| Formula | System | Method | Remark | Result |
|---|---|---|---|---|
| Pt_5 on OH-covered monoclinic HfO2(-111) (terminal OH: 2.3 nm⁻², bridging OH: 2.3 nm⁻²) | lowest in energy among the heaped or upright isomers | r2SCAN+rVV10 | - | min. d(Pt–Pt), intracluster 2.49 angstrom; shortest distance to a surface O atom 2.03 angstrom; overall charge state of the cluster from Bader charge analysis -0.23 e; cluster net spin magnetic moment from Hirshfeld analysis 0.0 μB; E_adh, frozen free-cluster reference (positive = bound) 7.15 eV |
| α-quartz SiO2(0001) with a bare, siloxane-reconstructed surface | etch step (*O)3SiF + HF(g) + HF(g) → (*O)2SiF2 + *OH + HF(g) (HF breaking the Si-O back bond, with a second HF as the proton's relay; once the site has reacted with 1 HF), periodic slab with a lateral area of 1.44 nm² | r2SCAN+rVV10 | one edge is a state of the slab's back | computed initial thin-slab band gap including surface states 6.24 eV; computed gap between the highest occupied and lowest unoccupied levels of the thin slab, surface states included, after the step and loss of any gaseous product 6.17 eV |